{"compound": "CaPdGa2", "space_group": "Cmcm", "method": "r2SCAN meta-GGA", "wavelength at the reflectance minimum [nm]": 520, "minimum reflectance of the dip [%]": 49}
{"compound": "BaAgInSn2", "space_group": "I4mm", "method": "r2SCAN meta-GGA", "wavelength at the reflectance minimum [nm]": 480, "minimum reflectance of the dip [%]": 52}
{"compound": "ZrIn2Al", "space_group": "P4/mmm", "method": "r2SCAN meta-GGA", "wavelength at the reflectance minimum [nm]": 670, "minimum reflectance of the dip [%]": 52}
{"compound": "W2Mn2Fe2GaAl", "space_group": "P-4m2", "method": "r2SCAN meta-GGA", "wavelength at the reflectance minimum [nm]": 460, "minimum reflectance of the dip [%]": 50}